Simulation summary

At the DFT (PBEsol) level, orthorhombic HgZnSSe in P222_1 shows an energy of formation of -0.45 eV per atom. At the PET-OMat-S (machine-learned potential) level, Al7BSb8 in Imm2 shows a bulk modulus of 47 GPa. At the hybrid DFT (HSE06) level, cubic SiC2N4 in Pn-3m (remark: doubtful: the step to a band edge, which was taken from another method's bands, may not hold here) shows a calculated widest gap near the Fermi level of 5.430 eV and a calculated gap between filled and empty levels of 5.430 eV. At the hybrid DFT (HSE06) level, monoclinic MgHgO2 in C2/c shows a shortest distance between two atoms of 1.991 Å. According to DFT (LDA), hexagonal LuCo3B2 in P6/mmm has a density of states within about 0.4 eV of the Fermi level of 0.603 states/eV per atom. According to HISS, TiIrCoGe in I-4m2 has a calculated gap between filled and empty levels of 0.000 eV. At the PBEsol+DMFT level, a (10-10) surface slab of Y6MnSn2 (about 14 Å thick, orientation given in the ordered crystal's axes, with lead in place of the outermost tin) shows a largest lasting moment of a d shell in the paramagnet of 1.068 μB, a largest instantaneous moment of a d shell of 2.494 μB and a mass enhancement of the quasiparticles of 1.193. According to DFT (r2SCAN), trigonal Zr3Ta2AlC2(11-20) in P3m1 (d_slab = 4.7 Å) has a calculated band gap of 0.00 eV.